Bi2Sb2SSeTe4 (Cm), +2% uniaxial strain along [001] / MACE-MPA-0+D3(BJ) (machine-learned potential) / elastic strain energy 1.528 meV atom⁻¹ / stress along the uniaxial loading direction (positive for tension) 0.829 GPa
PbSnTe₂ (R3m), -1.2% uniaxial strain along [1-100] / optB88-vdW / elastic strain energy 0.560 meV atom⁻¹ / stress along the uniaxial loading direction (positive for tension) -0.420 GPa
CaMg2Bi2 (P-3m1), -0.75% biaxial strain in the (0001) plane / r2SCAN / elastic strain energy 1.019 meV atom⁻¹ / mean in-plane normal stress in the tension-positive convention -0.710 GPa
AgInSe2 (R-3m), +1.5% biaxial strain in the (11-20) plane, other dimensions held / MACE-MPA-0 (machine-learned potential) / elastic strain energy 3.786 meV atom⁻¹ / mean in-plane normal stress in the tension-positive convention 1.673 GPa
Cs₃Rb₂CuSb₂ (R3̄m), +3% shear strain between [0001] and [11-20] / PBEsol / elastic strain energy 0.492 meV atom⁻¹ / shear stress τ 0.131 GPa
AlInO₂ (I4mm), -2% uniaxial strain along [110] / PBEsol / elastic strain energy 4.864 meV atom⁻¹ / stress along the uniaxial loading direction (positive for tension) -5.330 GPa
LaInF6 (Fm-3m), -1% biaxial strain in the (001) plane / PBEsol / elastic strain energy 2.793 meV atom⁻¹ / mean in-plane normal stress in the tension-positive convention -2.170 GPa
Cu₂CdSiSeTe₃ (Cm), -3% uniaxial strain along [100] / r2SCAN / elastic strain energy 5.092 meV atom⁻¹ / stress along the uniaxial loading direction (positive for tension) -2.049 GPa
RbTcF₆ (Fm3̄m), +3% biaxial strain in the (110) plane, other dimensions held / PET-OMat-S (machine-learned potential) / elastic strain energy 3.911 meV atom⁻¹ / mean in-plane normal stress in the tension-positive convention 0.709 GPa
LaAlSeS (Pm), -1.6% biaxial strain in the (001) plane / LDA / elastic strain energy 5.069 meV atom⁻¹ / mean in-plane normal stress in the tension-positive convention -2.269 GPa
SiS (Cmc2₁), +3% biaxial strain in the (010) plane / LDA (remark: doubtful: the cell's symmetry or starting geometry may have kept it from a lower structure) / elastic strain energy 14.76 meV atom⁻¹ / mean in-plane normal stress in the tension-positive convention 3.390 GPa
Ta₂Si (I4/mcm), +1.2% biaxial strain in the (110) plane / PET-OMAD-S (machine-learned potential) / elastic strain energy 4.618 meV atom⁻¹ / mean in-plane normal stress in the tension-positive convention 3.819 GPa
alpha-Mg₂C₃, -3.6% biaxial strain in the (001) plane, other dimensions held / BEEF-vdW / elastic strain energy 26.84 meV atom⁻¹ / mean in-plane normal stress in the tension-positive convention -9.806 GPa
Sn2TiS2Se4 (P-3m1), +3% biaxial strain in the (0001) plane / r2SCAN+D3(BJ) / elastic strain energy 18.34 meV atom⁻¹ / mean in-plane normal stress in the tension-positive convention 3.893 GPa
Al4As3Sb (Pmm2), +1% biaxial strain in the (001) plane, other dimensions held / GFN1-xTB (tight binding) / elastic strain energy 2.011 meV atom⁻¹ / mean in-plane normal stress in the tension-positive convention 1.393 GPa
beta-Sn, +1.6% biaxial strain in the (100) plane / GFN1-xTB (tight binding) (remark: doubtful) / elastic strain energy -127.8 meV atom⁻¹ / mean in-plane normal stress in the tension-positive convention -6.139 GPa
AgNCO (P2₁/m), -1% biaxial strain in the (001) plane / LDA / elastic strain energy 0.302 meV atom⁻¹ / mean in-plane normal stress in the tension-positive convention -0.343 GPa
Zn₂SiO₄ phase III, +4.5% shear strain between [001] and [010] / PET-OMat-S+D3(BJ) (machine-learned potential) / elastic strain energy 2.961 meV atom⁻¹ / shear stress τ 1.698 GPa
Zn₅S₄Te (P3m1), -1% uniaxial strain along [1-100] / PET-OMAD-S (machine-learned potential) / elastic strain energy 0.547 meV atom⁻¹ / stress along the uniaxial loading direction (positive for tension) -0.840 GPa
Cd₂Hg₂ZnSe₅ (Cm), -1.5% biaxial strain in the (001) plane / Stillinger-Weber (force field) / elastic strain energy 3.497 meV atom⁻¹ / mean in-plane normal stress in the tension-positive convention -1.409 GPa
Cu₂GaBS₄ (I4̄), +4.5% uniaxial strain along [100], other dimensions held / PBEsol / elastic strain energy 14.04 meV atom⁻¹ / stress along the uniaxial loading direction (positive for tension) 6.109 GPa
HfS₃ (P2₁/m), +3% uniaxial strain along [100] / rVV10 / elastic strain energy 5.410 meV atom⁻¹ / stress along the uniaxial loading direction (positive for tension) 2.607 GPa
gamma-Ge3N4 (Fd-3m), -1% uniaxial strain along [001] / PBEsol / elastic strain energy 0.883 meV atom⁻¹ / stress along the uniaxial loading direction (positive for tension) -2.834 GPa
LaInTe₂ (R3m), -2% uniaxial strain along [11-20] / vdW-DF / elastic strain energy 1.691 meV atom⁻¹ / stress along the uniaxial loading direction (positive for tension) -0.656 GPa
two-layer pseudowollastonite (CaSiO₃), +2.4% uniaxial strain along [001], other dimensions held / rigid-ion Morse (force field) / elastic strain energy 3.218 meV atom⁻¹ / stress along the uniaxial loading direction (positive for tension) 3.117 GPa
A15 Cr₃Si, -1% biaxial strain in the (111) plane / PET-OMAD-S (machine-learned potential) / elastic strain energy 3.365 meV atom⁻¹ / mean in-plane normal stress in the tension-positive convention -4.945 GPa
Sn₅Ge₄Si (Imm2), +2.25% shear strain between [001] and [100] / PET-MAD-S 1.6 (machine-learned potential) / elastic strain energy 1.339 meV atom⁻¹ / shear stress τ 0.711 GPa
CdSnAs2 (P-4m2), +2.4% biaxial strain in the (001) plane, other dimensions held / r2SCAN / elastic strain energy 11.12 meV atom⁻¹ / mean in-plane normal stress in the tension-positive convention 2.601 GPa
CsKCd₂SPo₂ (Cm), +1.2% biaxial strain in the (001) plane / rev-vdW-DF2 / elastic strain energy 0.958 meV atom⁻¹ / mean in-plane normal stress in the tension-positive convention 0.339 GPa
ZrSHCl (R3m), +1.2% uniaxial strain along [1-100] / PET-OMat-S+D3(BJ) (machine-learned potential) / elastic strain energy 1.112 meV atom⁻¹ / stress along the uniaxial loading direction (positive for tension) 1.817 GPa
Cd₂Zn₄S₃Se₃ (P3m1), -0.5% biaxial strain in the (10-10) plane / PET-OMAD-S (machine-learned potential) / elastic strain energy 0.386 meV atom⁻¹ / mean in-plane normal stress in the tension-positive convention -0.544 GPa
Rb₂LiIrBr₆ (P3̄m1), +2.4% biaxial strain in the (11-20) plane, other dimensions held / r2SCAN+SOC / elastic strain energy 2.952 meV atom⁻¹ / mean in-plane normal stress in the tension-positive convention 0.596 GPa